formula, symmetry, method, volume [Å³/atom]
Al2Mg2Te2Se3, #164, r2SCAN+rVV10, 26.0